| compound | system | theory | remark | ionization potential [eV] |
|---|---|---|---|---|
| tungsten disulphide | nanosheet, bilayer, 180° twist, S on top of W | r2SCAN+rVV10 | - | 5.46 |
| ZnSnTe₂ | nanosheet, two monolayers stacked with a 180° twist, tellurium above tellurium | HSEsol | doubtful | 6.18 |
| lead(II) chloride | nanosheet, two monolayers stacked with a 180° twist, chlorine above chlorine | HSE06@PBE | - | 8.03 |
| WTe2 | sheet | LDA | - | 4.96 |
| bismuth(III) sulfide | nanosheet, parallel bilayer, S-on-Bi stacking | SCAN | - | 6.40 |
| molybdenum ditelluride | nanosheet | LDA | - | 5.15 |
| gallium(II) sulfide | nanosheet, bilayer, 180° twist, S on top of Ga | HSE06@PBE | - | 6.49 |
| molybdenum diselenide | nanosheet, bilayer, 180° twist, Se on top of Mo | PBE+D3(BJ) | - | 5.04 |
| BiSbSe₃ | nanosheet, parallel bilayer, Se-on-Sb stacking | PBEsol+D3 | doubtful | 5.51 |
| BiSbTe₃ | nanosheet | PBE+D3(BJ) | - | 5.05 |
| SiSSe | nanosheet, two monolayers in the same orientation, selenium above selenium | LDA | doubtful | 6.03 |
| ordered InSe₀.₅S₀.₅ | nanosheet, bilayer, 180° twist, Se on top of In | PBE+D2 | doubtful | 6.07 |
| SbBiSeTe₂ | nanosheet, two monolayers stacked with a 180° twist, tellurium above tellurium | HSE06 | doubtful | 5.15 |
| WSSe | sheet, two layers, parallel, Se over S | r2SCAN | doubtful | 5.94 |
| Y₂Te₂Se | nanosheet, bilayer, 180° twist, Te on top of Y | LDA | doubtful | 5.89 |
| Bi2Te3 | sheet, two layers, parallel, Te over Bi | LDA | - | 5.24 |
| molybdenum disulphide | nanosheet, two monolayers stacked with a 180° twist, sulfur above sulfur | HSE06 | - | 6.14 |
| ZnSnSe₂ | nanosheet, parallel bilayer, Se-on-Zn stacking | PBE+D3 | doubtful | 6.18 |
| ordered In₀.₅Ga₀.₅S | nanosheet | PBE+D3(BJ) | doubtful | 6.19 |